OH-terminated α-cristobalite SiO₂(101) with 4.9 OH nm⁻² as single silanols, reaction Sn-O-H* + LaCp3 → Sn-O-La(C5H5)2* + CpH (next cycle's ligand exchange; following O-H* + SnCl4 → O-SnCl3* + HCl and then O-SnCl3* + H2O → O-SnCl2(OH)* + HCl and then O-SnCl2(OH)* + H2O → O-SnCl(OH)2* + HCl and then O-SnCl(OH)2* + H2O → O-Sn(OH)3* + HCl; the grafted Sn is bonded to one O and one OH of the surface), periodic cell with a 1.63 nm² cross section by r²SCAN+rVV10 (remark: this method missed its lab check on barriers; the starting surface has a lower form) → activation barrier (from the adsorbed state) 0.84 eV, transition-state energy (relative to the separated reactants) -0.78 eV, reverse barrier (from the adsorbed products) 0.47 eV